amorphous In-Ga oxide (In:Ga = 3:1), O atom (bonded to 2 In and 2 Ga at 1.84 to 2.31 Å), defect-free, quenched sample 6 by LAK on r2SCAN geometries (remark: such values missed their lab check; a learned potential made the glass) => electric quadrupole coupling constant C_Q of the O-17 nucleus -2.03 MHz
SiO2 on Si(001) (model 3), Si atom (bonded to 4 Si at 2.43 to 2.51 Å; 1.8 Å from the defect's centre; 3.4 Å into the Si from the interface) at a Si vacancy with added H (charge 0; spin moment 1 μB; 3.0 Å into the Si from the interface) in a stack by r2SCAN ΔSCF on HSE06 geometries (remark: atoms' shifts narrowly missed their lab check; one small model of the interface; the mean of any spin-split line; atoms move off their sites; the frozen core made Si's shifts 12% too large in test molecules) => Si 2p BE shift vs. the same atom without the defect 0.32 eV
the gas-phase protolysis Hf(CH3O)4 + N2H4 → Hf(NH2NH)(CH3O)3 + CH3OH by transition-state theory with Eckart tunneling on ωB97M-V//ωB97X-D3(BJ) (remark: this method missed its lab check on rates) => log10 P_rxn (per collision, T = 100 °C, high-pressure limit) -6.1, log10 P_rxn (per collision, T = 200 °C, high-pressure limit) -5.8, log10 P_rxn (per collision, T = 300 °C, high-pressure limit) -5.5, log10 P_rxn (per collision, T = 400 °C, high-pressure limit) -5.3
β-Si3N4 (0001) with surface densities of 6.0 nm⁻² for OH and 6.0 nm⁻² for NH, C atom (in C11H24HfN3; bonded to H, 2 C and Hf; one of 5 alike) of reacted HfCp(NMe2)3 (turned into C11H24HfN3 (with H from the slab, on O)), surface concentration Γ = 0.67 nm⁻² by PBEsol ΔSCF on r2SCAN+rVV10 geometries (remark: its lab check passed, but had no case like this; the surface is metastable, as it has a lower form; other products may be lower) => BE(C 1s) relative to E_vac of the surface prior to adsorption (single-line experimental calibration) 289.71 eV
Ti3AlC(001)–amorphous HfO2–Ti3AlC(001) junction, O on C's site (2.0 Å into the electrode from the electrode's outer plane; nearest its centre are O at 0.0 Å, Ti at 2.1 Å and Ti at 2.1 Å) in a stack by PBEsol on r2SCAN geometries (remark: atoms' shifts narrowly missed their lab check; one small model of the interface; the stack's own moments are left out) => defect-induced initial-state Ti 2p binding-energy shift averaged over 2 atoms 2.1 Å from the defect center (lower-valued of 2 site types at that distance) 0.13 eV, defect-induced Ti 2p core-level binding energy shift (initial-state approximation, mean of 3 atoms at 2.1 Å from the defect centre, higher-valued of 2 groups there) 0.17 eV, initial-state Ti 2p XPS shift produced by the defect at a single atomic site 2.2 Å from its center 0.08 eV, mean defect-induced chemical shift of the aluminum 2p binding energy (initial state, 3 atoms at 3.5 Å from the defect centre) 0.02 eV, mean defect-induced chemical shift of the aluminum 2p binding energy (initial state, 5 atoms at 3.6 Å from the defect centre) 0.03 eV, initial-state O 1s XPS shift produced by the defect at a single atomic site 4.1 Å from its center 0.11 eV
Al1 In1 P2 (P-4m2), In-site Ni (Ni_In) by r2SCAN with HSE06 band edges (remark: less sure for a partly filled d or f shell; this method missed its lab check) => acceptor level (0/-1) above Ev 0.76 eV, acceptor level (0/-1) below Ec 1.50 eV, double acceptor level (-1/-2) above Ev 1.86 eV, double acceptor level (-1/-2) below Ec 0.40 eV
elementary step SiH3Cl* → SiH2Cl* + H* on tetragonal WSi2(112) (Si termination) with CH3 pre-adsorbed at 4.8 per nm², A = 1.24 nm² by harmonic transition-state theory on r2SCAN+rVV10//rev-vdW-DF2 (remark: the same calculation in rev-vdW-DF2 missed its lab check on clean surfaces' barriers; the surface itself rearranges; the layer rearranges into a higher form than its reference, and a lower one may exist) => 200 °C forward rate constant, log10(k/s⁻¹) -2.1, 300 °C forward rate constant, log10(k/s⁻¹) 0.4, 400 °C forward rate constant, log10(k/s⁻¹) 2.2, log10 kb (s⁻¹ per site, unit coverages) at 300 °C -1.5, log10 of the reactive sticking probability at 300 °C, assuming no blocking by the layer -13.1
alpha-Al2O3 (R-3c), complex formed by Al-site Zn and Al-site Zn (Zn_Al–Zn_Al), q = +1, S = 3/2, approximately C1 symmetry by DD-PBE0 on HSE06 geometries (remark: the ground state is unsure) => net spin magnetization summed over all Al sites -0.05 electrons, net spin magnetization summed over all O sites 2.79 electrons, net spin magnetization summed over all Zn sites 0.26 electrons
Sn_Ga point defect close to the interface of amorphous HfO2 on amorphous InGaZnO4, a-InGaZnO4 side of interface 1, d = 1.2 Å by HISS (remark: one site in one model; shallow levels aren't counted; includes a wider rearrangement of the stack) => most stable charge state over the full EF range of the a-InGaZnO4 bandgap 1 e
CoAl-on-CoAl(110) thermal ALD (Al/Co-terminated surface) with Co(tmeda)Cl2, AlCl3 and H2 dosed in that order, doses: 10 Pa for 2 s then 100 Pa for 10 s then 100 Pa for 10 s, with 5 s purges, tmeda: tetramethylethylenediamine by a mean-field microkinetic model on rev-vdW-DF2 (worse than guessing on published processes) (remark: this model missed its lab check; the model has no sink for the precursor's carbon, so any that stays limits growth; no growth of CoAl, with solid AlN favoured; that may be false, as this functional puts deposition too far uphill; not yet steady) => net number of Al atoms deposited per unit area per cycle at 200 °C 0.00 atoms/nm², net number of Co atoms deposited per unit area per cycle at 200 °C 0.13 atoms/nm²
O vacancy close to the o-Hf0.5Zr0.5O2(100)/a-Al2O3 heterointerface, 2.1 Å from interface 2 on the o-Hf0.5Zr0.5O2 side, site with 1 Hf and 2 Zr neighbours by HSE06 (remark: one site in one model; a metastable level; this method missed its lab check) => unrelaxed -1 → 0 transition level above the valence band of orthorhombic Hf0.5Zr0.5O2 4.22 eV, ionic relaxation energy in charge state 0 after a vertical transition from charge state -1 0.92 eV, mass-weighted displacement ΔQ between charge states 0 and -1 2.6 amu^½ Å
amorphous indium-gallium oxide (1:2 In:Ga), O atom (bonded to 1 In and 2 Ga at 1.86 to 2.13 Å), quenched structure 8, no defects by LAK on r2SCAN geometries (remark: such values missed their lab check; a learned potential made the glass) => electric quadrupole coupling constant C_Q of the O-17 nucleus 5.00 MHz
Ni(111) with 4.8×10¹⁴ cm⁻² Cl adsorbed on the terrace, etch step *NiCl + *Cl → NiCl2(g) (the Ni is an adatom, and takes Cl from the terrace), cell area 0.83 nm² by r2SCAN+rVV10 (remark: the saddle may be that of another motion) => r(Ni-Cl) at the TS, bond formed 3.51 Å, Ni-Cl interatomic distance at the saddle point, shorter of two bonds the reaction breaks 2.25 Å, r‡(Ni-Cl), longer of two cleaved bonds 2.89 Å, lower bound on the barrier's imaginary frequency along the reaction coordinate at the transition state 85 cm-1
polar orthorhombic (Pca21) ZrO2 with V on 3.12% of the cation sites and N on 1.56% of the anion sites, stress-free, one quasi-random Zr31VO63N cell, single domain, axis 1 the long one and 3 along the polarization as counted from fluorite by LDA (remark: not checked against measurements; functionals disagree widely) => d33 -4.7 pm/V, effective piezoelectric coefficient d33,f of a clamped film along c -7.50 pm/V
quartz (SiO2) (P3221), complex formed by O-site C and Li at an interstitial site (C_O–Li_i), net magnetization 2 μB (q = +1), 1 μB (q = 0), metastable geometry for q = 0 by r2SCAN (remark: the pair isn't bound at some charges) => mass-weighted displacement ΔQ between charge states +1 and 0 1.83 amu^½ Å, largest shift in atomic position between the relaxed +1 and 0 charge states 0.23 Å
non-crystalline InGaZnO4 carrying 6.9 OH per nm² of surface, C atom (in C8H19N2OW; bonded to 3 H and C; one of 6 alike) of the adsorbed product of the step O-W(NtBu)2(NMe2)* + H2O → O-W(NtBu)2(OH)* + HNMe2 (earlier: W(NtBu)2(NMe2)2 binds at O-H and loses NMe2 as HNMe2), surface concentration Γ = 0.86 nm⁻² by HSE06 ΔSCF on r2SCAN+rVV10 geometries (remark: its lab check passed, but had no case like this; one small patch, and a learned potential made the glass; the surface is metastable, as it has a lower form; the product may have lower forms) => BE(C 1s) relative to E_vac of the surface prior to adsorption (single-line experimental calibration) 289.61 eV